Tricarbonyl(trimethylenemethane)ruthenium adsorbed on a full inhibitor layer of ethanethiol (bound by EtSH → C2H5S* + ½ H2; 5.0 per nm²), less one molecule per cell, on bare (100) face of TiN (1.78 nm² cell, gas at 10 Pa) was studied in transition-state theory on rev-vdW-DF2//r2SCAN+rVV10 (remark: not checked against measurements; with estimated vibrations), where its log10 of the equilibrium fractional coverage by the intact molecule, ignoring reactions (250 °C) equals -6.9.

An O atom (neighbours Zn at 1.98 Å (which has 4 O), Zn at 1.98 Å (4 O), In at 2.05 Å (4 O); 2.66 Å from the defect) at interstitial H (charge -1; as H on metal; nearest metals Ga at 1.6 Å, In at 2.3 Å, Zn at 2.7 Å, Ga at 3.0 Å and Ga at 3.0 Å) in InGaZnO<sub>4</sub> in a low-density amorphous state at 4.75 g/cm³ was studied in LAK ΔSCF on r2SCAN geometries (remark: not checked against measurements; a learned potential made the glass; usually not the lowest form at this charge; includes a lasting rearrangement of the glass; without the cell's charged background, about 0.2 eV higher per unit of positive charge), where its core-level O 1s binding-energy shift (relative to its element's mean in the defect-free film) equals -0.90 eV.

F on O's site next to a vacancy of Al in α-Al2O3 in R-3c (charge -1, spin 1/2, about C1 symmetry, nucleus: F with 3 Al at 1.84 to 2.05 Å, part of the defect, 3.1 Å from the atom with the most spin) was studied in DD-PBE0 on HSE06 geometries, where its isotropic ¹⁹F hyperfine coupling a equals -0.35 MHz, its axial ¹⁹F hyperfine coupling b (A∥ = a + 2b) equals 3.76 MHz and its net spin on the atom (in its Voronoi cell) equals 0.001 electrons.

The reaction O-H* + SiMe3(NMe2) → O-SiMe3* + HNMe2 (SiMe3(NMe2) = (dimethylamino)trimethylsilane) on alpha-cristobalite SiO<sub>2</sub>(101) with 4.9 surface hydroxyls per nm² present as single silanols (1.63 nm² cell, gas at 10 Pa) was studied in transition-state theory on HSE06-D3(BJ)//r2SCAN+rVV10 (remark: r2SCAN+rVV10 missed its lab check on sticking probabilities), where its log10 of the net rate per site in s⁻¹, ignoring competing reactions (150 °C) equals 0.5, its log10 of the net rate per site in s⁻¹, ignoring competing reactions (250 °C) equals -0.1, its log10 of the net rate per site in s⁻¹, ignoring competing reactions (350 °C) equals -0.5 and its log10 of the net rate per site in s⁻¹, ignoring competing reactions (450 °C) equals -0.8.

Within r2SCAN+rVV10, scandium-doped o-Hf<sub>0.5</sub>Zr<sub>0.5</sub>O<sub>2</sub> (Pbcn), dopant content 6.25% of cation sites, compensating oxygen-vacancy content 1.56% of oxygen sites (stress-free, one quasi-random Hf15Zr15Sc2O63 cell) is found to have a mean Bader charge of Sc of 2.12 e, a mean Bader charge of Hf of 2.73 e, a mean Bader charge of Zr of 2.70 e and a mean Bader charge of O of -1.36 e.

Within RPBE ΔSCF on r2SCAN+rVV10 geometries, a C atom (bonded to 3 H and N; one of 2 alike) of intact adsorbed SiMe3(NMe2) on bare Cu(111) (coverage 1.14 per nm²) (remark: its lab check passed, but had no case like this) is found to have a core-level C 1s binding energy (from the Fermi level, calibrated to one measured line) of 285.56 eV.

Within r2SCAN+rVV10, monoclinic (P21/c) HfO2 with Sm on 12.5% of the cation sites and compensating vacancies on 3.12% of the O sites (stress-free, one quasi-random Hf28Sm4O62 cell) is found to have a density of 9.700 g/cm³ and an effective polar phonon frequency of 330 cm-1.

Within RPBE//r2SCAN+rVV10, the reaction 1/2 O2(g) → O(surface) on ruthenium (0001) surface, bare before adsorption, with 23.8 × 10¹⁴ O atoms/cm² adsorbed (0.76 nm² cell) (remark: r2SCAN+rVV10 missed its lab check; a rebuilt layer, which a real surface needn't reach; r2SCAN+rVV10's magnetism here may be an artefact) is found to have a mean reaction energy (from zero up to this coverage) of -1.26 eV and a mean reaction energy (from 15.9 per nm² up to this coverage) of -0.23 eV.

the pre-reactive complex in the gas-phase reaction of HN(CH<sub>3</sub>)<sub>2</sub> with Si(OCH<sub>3</sub>)(OSiH<sub>3</sub>)<sub>3</sub> to give Si(OH)(OSiH<sub>3</sub>)<sub>3</sub> and N(CH<sub>3</sub>)<sub>3</sub> (singlet; second reactant: a molecular model of a methoxy group; surface modeled: silica) was studied in PBE0-D3(BJ)//ωB97X-D3(BJ) (remark: not checked against measurements), where its enthalpy at 298 K relative to the separated reactants equals -27.3 kJ/mol.

One He atom in a-SiOC (9 at.% C, H-free, Si<sub>42</sub>C<sub>10</sub>O<sub>64</sub> supercell) was studied in transition-state theory on r2SCAN+rVV10 (remark: not checked against measurements; the glass is a bond-switching model; uncertain by an order of magnitude or more; a real film may be far more permeable; in some cells the top is approximate, as no saddle converged), where its log10 of the permeability in mol/(m s Pa) (dilute gas, 25 °C, median over 5 cells) equals -15.2, its log10 of the permeability in mol/(m s Pa) (dilute gas, 200 °C, median over 5 cells) equals -14.3, its log10 of the permeability in mol/(m s Pa) (dilute gas, 400 °C, median over 5 cells) equals -13.9 and its log10 of the permeability in mol/(m s Pa) (dilute gas, 900 °C, median over 5 cells) equals -13.4.

A Ga atom (neighbours O at 1.80, 1.90 and 1.98 Å; nearest metal In at 2.99 Å; 1.69 Å from the defect) with the most spin in its sphere at an O vacancy holding one H (charge 0; as H on metal; the missing O was bonded to 3 In and 1 Zn; nearest metals Ga at 1.7 Å, In at 1.8 Å, In at 2.3 Å, Zn at 2.9 Å and In at 3.6 Å) in amorphous 2:1:1 indium-gallium-zinc oxide was studied in HSE06 on r2SCAN geometries (remark: not checked against measurements; a learned potential made the glass; this method's Ga and In couplings were 30 to 70% too small in two measured radicals; the isotropic part lacks core polarization; this form is never the stable one in HSE06), where its isotropic ⁶⁹Ga hyperfine coupling equals 2378 MHz, its principal ⁶⁹Ga hyperfine value (smallest in size) equals 2308 MHz, its principal ⁶⁹Ga hyperfine value (middle in size) equals 2311 MHz and its principal ⁶⁹Ga hyperfine value (largest in size) equals 2515 MHz.

An O atom (neighbours Ga at 1.86 Å (which has 4 O), In at 2.16 Å (5 O), In at 2.26 Å (6 O); 2.71 Å from the defect) at an O vacancy holding one H (charge -1; as H on metal; the missing O was bonded to 2 In and 2 Ga; nearest metals Ga at 2.0 Å, In at 2.2 Å, In at 2.4 Å, Ga at 2.5 Å and Ga at 3.3 Å) in amorphous In-Ga oxide (In:Ga = 3:1) was studied in r2SCAN (remark: such values missed their lab check; a learned potential made the glass; it may ionize in a larger cell; metals trap two of the electrons, and in HSE06 such forms are almost never as stable as charge +1; includes a lasting rearrangement of the glass), where its quadrupole coupling C_Q of ¹⁷O equals 3.90 MHz and its field-gradient asymmetry η equals 0.18.

the aqueous cleavage of the Si-Si bond of Si(GeH3)2(OH)-SiH3 (a cluster model of SiGe) by HF2⁻ (3 further explicit waters, etchant at 1 mol/L, associative path) was studied in r2SCAN-D4/SMD//B3LYP-D4 (remark: this method missed its lab check; the vibrations don't confirm a saddle), where its Gibbs energy of the third transition state relative to the separated reactants (H transfer, 25 °C) equals 63.6 kJ/mol.

A Zn atom (bonded to 4 O; 2.72 Å from the defect) at an O vacancy (charge +2; the missing O was bonded to 1 Ga and 3 Zn; nearest metals Zn at 2.2 Å, Ga at 2.5 Å, Zn at 2.6 Å, Zn at 2.7 Å and Zn at 3.4 Å) in amorphous In-Ga-Zn oxide (In:Ga:Zn = 1:3:6) was studied in r2SCAN (remark: not checked against measurements; a learned potential made the glass; without the cell's charged background, about 0.2 eV higher per unit of positive charge; with the core hole its sign may differ), where its initial-state Zn 1s binding-energy shift (relative to its element's mean in the defect-free film) equals 0.02 eV and its initial-state Zn 1s binding-energy shift (relative to the same atom without the defect) equals 0.28 eV.

An ordered monolayer of the carboxylic acid C7H6O2 (R-COOH → RCOO* + ½ H2, R = phenyl) on unmodified molybdenum (110) (4.77 molecules per nm², 2 per cell) was studied in r2SCAN+rVV10 on rev-vdW-DF2 geometries (remark: not checked against measurements; a carboxylate has bent over, and binds through its carbon too), where its reaction energy per molecule (from the uncoated surface and the gas, negative if favourable) equals -2.68 eV.

Within HSE06, a Si dangling bond (backed by two Si and one O) near the interface of HfO2/SiO2 on Si(001) (0.5 Å into the Si from interface 4, the lower (001) face of Si against SiO2, total charge 0, reaction: Si• + H2O → Si-OH + H) (remark: one path at one site in one model; the molecule starts bonded to another atom; the released atom ends up bonded, not free; not checked against measurements) is found to have a forward barrier of 1.48 eV and a reaction energy (final less initial state) of -0.13 eV.